{"compound": "Cd4OS3", "space_group": "Pmn2_1", "system": "native O interstitial (O_i)", "method": "r²SCAN with HSE06 band edges", "no-phonon line energy for electron trapping by the defect in charge state +1 [eV]": 0.91, "lattice relaxation energy for electron capture by the +1 charge state [eV]": 0.59, "avg. phonon energy (e⁻ capture at q = +1) [meV]": 53, "classical electron capture barrier for charge state +1 [eV]": 0.04}
{"compound": "orthorhombic BaSi2", "space_group": "Pnma", "system": "interstitial H, in the growth that favours it most", "method": "r²SCAN with HSE06 band edges", "remark": "further charges may be stable", "formation energy at the VBM for charge state +1 [eV]": 0.52, "formation energy at the VBM for charge state -1 [eV]": 2.14}
{"compound": "stannite Cu2CdSnSe4", "space_group": "I-42m", "system": "Cu on Cd's site, in the growth that favours it most", "method": "r²SCAN with HSE06 band edges", "defect formation enthalpy with the Fermi energy at midgap [eV]": 0.35}
{"compound": "LiPN2", "space_group": "I-42d", "system": "(101) surface, ending in half a plane of N over Li, from the bulk band edges", "method": "r2SCAN meta-GGA", "E_vac − E_VBM [eV]": 5.50}
{"compound": "Sr2Ge3O8", "space_group": "C2/m", "system": "V on Ge's site, site 4h at 0 0.26 0.5", "method": "r²SCAN with HSE06 band edges", "charge-state transition level (+1/0) referenced to the VBM [eV]": 2.15, "charge-state transition level (+1/0) under the CBM [eV]": 2.51, "charge-state transition level (0/-1) referenced to the VBM [eV]": 3.71, "charge-state transition level (0/-1) under the CBM [eV]": 0.96}
{"compound": "mawsonite Cu6Fe2SnS8 (100)", "system": "Cu2S2 termination above CuFe2S2, from the bulk band edges", "method": "HSE06 hybrid DFT", "E_vac − E_VBM [eV]": 6.36}
{"compound": "orthorhombic holmium nickel oxide (121)", "system": "4 O termination above O", "method": "r2SCAN meta-GGA", "specific surface energy [J/m^2]": 1.51}
{"compound": "MnPtTeO6 (0001)", "space_group": "P-31c", "system": "half a layer of Mn termination above 3 O, from the bulk band edges", "method": "HSE06 hybrid DFT", "E_vac − E_VBM [eV]": 7.22}
{"compound": "Pb2ZrTiO6", "space_group": "I4mm", "method": "r2SCAN meta-GGA", "calculated min. direct gap [eV]": 3.06, "calculated band gap with SOC [eV]": 2.55}
{"compound": "scandium thiophosphate (011)", "space_group": "P-1", "system": "S termination above S and Sc, from the bulk band edges", "method": "HSE06 hybrid DFT", "electron affinity [eV]": 4.29}
{"compound": "DyRhIn5", "space_group": "P4/mmm", "system": "(100) surface, ending in half a plane of In over DyRhIn2", "method": "r2SCAN meta-GGA", "outward relaxation of surface In atoms relative to the slab center [Å]": 0.01}
{"compound": "wolfram (100)", "space_group": "Pm-3n", "system": "half a layer of W termination above 3 W", "method": "r2SCAN meta-GGA", "work function φ [eV]": 4.57, "experiment": "W (Im-3m): work function = 4.52 eV (single crystal, (100) face, Richardson value, A = 105 A/cm2/K2, thermionic emission)"}
{"compound": "As2Se2S (201)", "space_group": "C2/m", "system": "Se termination above S, from the bulk band edges", "method": "HSE06 hybrid DFT", "E_vac − E_VBM [eV]": 5.53}
{"compound": "HfSiO4", "space_group": "I41/amd", "system": "vacancy of O next to interstitial H", "method": "r2SCAN meta-GGA", "remark": "the atom fills the vacancy", "charge-state transition level (+3/+1) referenced to the VBM [eV]": 1.28, "charge-state transition level (+1/-1) referenced to the VBM [eV]": 4.72}
{"compound": "beta-lanthanum scandium borate (01-12)", "system": "half a layer of O termination above ScB, half a layer of O and O, from the bulk band edges", "method": "HSE06 hybrid DFT", "electron affinity [eV]": 0.82}
{"compound": "RbLiHfS3", "space_group": "Cmcm", "system": "Al atom occupying a Hf lattice site (Al_Hf)", "method": "r²SCAN with HSE06 band edges", "full width at half maximum of the emission band at 300 K for electron capture at charge 0 [eV]": 0.61}
{"compound": "Cu2ZnSnSeS3", "space_group": "P1", "system": "F atom occupying a S lattice site (F_S), site 1a at 0.86 0.87 0.23, in the growth that favours it most", "method": "r²SCAN with HSE06 band edges", "remark": "further charges may be stable", "defect formation enthalpy with the Fermi energy at midgap [eV]": 1.25}
{"compound": "MgCu4In (111)", "space_group": "F-43m", "system": "3 Cu termination above Mg", "method": "r2SCAN meta-GGA", "work function φ [eV]": 4.55}
{"compound": "C2H4CuN8O2 (010)", "space_group": "P-1", "system": "NH termination above N, from the bulk band edges", "method": "r²SCAN+rVV10", "electron affinity [eV]": 5.15}
{"compound": "MgHf2Zn3", "space_group": "P4/mmm", "system": "(101) surface, ending in HfZn over HfZn and, on the other side, ending in MgZn over HfZn", "method": "r2SCAN meta-GGA", "average surface formation energy [J/m^2]": 1.71, "mean direction-averaged surface stress (tensile positive) [N/m]": 1.6}
{"compound": "hexagonal germanium oxide", "system": "vacancy-P pair (V_Ge–P_Ge)", "method": "PBE0", "remark": "the host may rearrange around P_Ge–v_Ge(0); P_Ge–v_Ge can rearrange into a lower defect; v_Ge can rearrange into a lower defect", "pairing energy (P_Ge• + V_Ge′ -> (P_Ge–V_Ge)×, positive = bound) [eV]": 2.04}
{"compound": "Rb2GeS3", "space_group": "C2/m", "system": "Al atom occupying a Ge lattice site (Al_Ge)", "method": "HSE06 hybrid DFT", "remark": "further charges may be stable", "charge-state transition level (+1/-1) referenced to the VBM [eV]": 1.00, "charge-state transition level (+1/-1) under the CBM [eV]": 2.39}
{"compound": "cubic antiperovskite Ba3SnO", "system": "neutral O monovacancy (V_O), O-rich", "method": "r²SCAN+rVV10", "defect formation energy (no ionic relaxation) [eV]": 7.12}
{"compound": "Ti8CN4", "space_group": "R-3m", "method": "r2SCAN meta-GGA", "E_f [eV atom⁻¹]": -1.46}
{"compound": "MgInAlF6 (11-20)", "space_group": "P312", "system": "F termination above F and F", "method": "r2SCAN meta-GGA", "outward relaxation of surface F atoms relative to the slab center [Å]": 0.05}
{"compound": "Th(C2O4)2·2H2O", "space_group": "C2/c", "method": "r²SCAN+rVV10", "electron affinity (EA) of a single layer [eV]": 2.95, "monolayer thickness between outermost atomic centers [Å]": 5.77, "d_interlayer (bulk) [Å]": 4.97, "shortest interlayer contact [Å]": 1.83}
{"compound": "Sr2P6O17", "space_group": "P2_1", "system": "Cl atom occupying an O lattice site (Cl_O), site 2a at 0.46 0.52 0.56", "method": "r²SCAN with HSE06 band edges", "zero-phonon line for hole capture in charge state -1 [eV]": 3.82, "Franck–Condon relaxation energy on hole trapping by the -1 charge state [eV]": 1.74, "mean phonon energy of the q → q + 1 hole-capture transition with q = -1 [meV]": 55, "classical barrier ΔEb for non-radiative hole capture in the -1 charge state [eV]": 0.63, "emission maximum assuming radiative hole capture by a center of charge -1 [eV]": 2.09, "full width at half maximum of the emission band at 300 K for hole capture at charge -1 [eV]": 0.82}
{"compound": "θ-aluminium oxide", "system": "interstitial Li diffusion, +1 charge state", "method": "CCSD(T) embedded in RPA+", "remark": "this method missed its lab check", "migration barrier along [0 1 0] [eV]": 0.39}
{"compound": "Ca6HfO8", "space_group": "Fm-3m", "system": "native Ca interstitial (Ca_i)", "method": "r²SCAN with HSE06 band edges", "remark": "further charges may be stable", "number of unpaired electrons in the +2 charge state": 0.00, "number of unpaired electrons in the +1 charge state": 1}
{"compound": "quartz (silicon dioxide)", "space_group": "P3_221", "system": "C atom occupying a Si lattice site (C_Si)", "method": "HSE06 hybrid DFT", "remark": "some electrons of C_Si(-2) may be the host's own; the host may rearrange around C_Si(-2)", "M_tot (q = -2) [μ_B]": 0}
{"compound": "strontium selenite", "space_group": "P2_1/m", "system": "native Sr interstitial (Sr_i)", "method": "r²SCAN with HSE06 band edges", "remark": "further charges may be stable", "charge-state transition level (+2/0) referenced to the VBM [eV]": 3.08, "charge-state transition level (+2/0) under the CBM [eV]": 2.07}
{"compound": "SrScP", "space_group": "P4/nmm", "method": "r²SCAN+rVV10", "layer exfoliation energy [meV/Å^2]": 49.0, "exfoliation energy per atom [meV atom⁻¹]": 144, "Fermi-level DOS of the isolated layer [per eV per atom]": 0.66, "single-layer work function Φ [eV]": 2.81, "single-layer total magnetization [μB per formula unit]": 0.13}